First-principles data

## wurtzite aluminum nitride, complex formed by silicon on the aluminum site and a vacancy on the nitrogen sublattice (Si(Al)–V(N)), charge +1, spin 1/2, about Cs symmetry, nucleus: Al with 4 N at 1.88 to 1.90 Å, 6.3 Å from the atom with the most spin, mean of 2 alike
PBEsol on HSE06 geometries results
remark: the isotropic part lacks core polarization
a_iso(²⁷Al): 12.1 MHz
²⁷Al anisotropic hyperfine constant b (A∥ = a + 2b): 1.28 MHz

## alpha-alumina, tantalum on the aluminum site (Ta(Al)), charge -3, spin 1/2, about C1 symmetry, nucleus: Al with 6 O at 1.72 to 2.02 Å, 3.5 Å from the atom with the most spin
r²SCAN on HSE06 geometries results
remark: this charge is never the stable one; the isotropic part lacks core polarization
a_iso(²⁷Al): 13.8 MHz
²⁷Al anisotropic hyperfine constant b (A∥ = a + 2b): 0.97 MHz